Relaxed structures from a DFT study of a free-standing 1.22 nm thick (100) film of PtAl (P213); 10 atomic layers, both faces Al/Pt-terminated and cut 0.92 Å above the next Al/Pt layer, with 4.2 F atoms/nm² adsorbed in an ordered layer on the top face

They can include metastable forms, forms that only their symmetry keeps from distorting, and reference structures, such as a clean host or a free molecule. Many lattices were held, and may come from another functional.

A film (10 Al, 1 F and 10 Pt atoms), relaxed in PBEsol:
21
Lattice="4.8774 0 0 0 4.8774 0 0 0 25.7" pbc="T T F"
Al 0.877 1.725 7.578
Pt 1.767 4.109 7.63
Al 4.214 4.065 8.269
Pt 3.316 1.628 8.382
Al 1.8 3.148 9.932
Pt 0.827 0.731 9.961
Al 3.28 0.734 10.796
Pt 4.235 3.186 10.794
Pt 1.789 4.085 12.338
Al 0.837 1.662 12.355
Pt 3.266 1.678 13.22
Al 4.217 4.102 13.222
Pt 0.789 0.743 14.725
Al 1.752 3.161 14.839
Al 3.224 0.696 15.582
Pt 4.231 3.184 15.62
Pt 1.6 4.174 17.221
Pt 3.201 1.756 17.77
Al 4.046 4.252 17.939
Al 0.802 1.76 18.354
F 0.648 1.835 20.025

A film (10 Al, 1 F and 10 Pt atoms), relaxed in PBEsol:
21
Lattice="4.8774 0 0 0 4.8774 0 0 0 25.7" pbc="T T F"
Al 0.74 1.891 7.638
Pt 1.63 4.273 7.69
Al 4.076 4.228 8.331
Pt 3.178 1.791 8.444
Pt 0.694 0.894 10.017
Al 1.664 3.313 9.993
Al 3.149 0.895 10.861
Pt 4.097 3.347 10.857
Al 0.711 1.824 12.408
Pt 1.654 4.252 12.402
Pt 3.148 1.821 13.294
Al 4.083 4.248 13.3
Pt 0.688 0.899 14.799
Al 1.645 3.325 14.846
Al 3.133 0.863 15.706
Pt 4.107 3.353 15.725
Pt 1.587 4.24 17.196
Al 0.659 1.763 17.335
Pt 3.085 1.846 17.929
Al 3.987 4.359 18.302
F 4.221 3.867 19.89

A film (10 Al, 1 F and 10 Pt atoms), relaxed in r2SCAN:
21
Lattice="4.8774 0 0 0 4.8774 0 0 0 25.7" pbc="T T F"
Al 0.734 1.883 7.629
Pt 1.617 4.257 7.655
Al 4.07 4.229 8.325
Pt 3.179 1.786 8.421
Pt 0.703 0.905 10.008
Al 1.665 3.322 9.974
Pt 4.092 3.36 10.843
Al 3.15 0.905 10.854
Al 0.71 1.828 12.403
Pt 1.646 4.249 12.401
Pt 3.152 1.821 13.29
Al 4.079 4.252 13.304
Pt 0.692 0.91 14.806
Al 1.644 3.336 14.853
Al 3.13 0.871 15.722
Pt 4.099 3.36 15.731
Pt 1.589 4.23 17.221
Al 0.67 1.759 17.337
Pt 3.103 1.823 17.958
Al 4.009 4.351 18.321
F 4.204 3.857 19.906
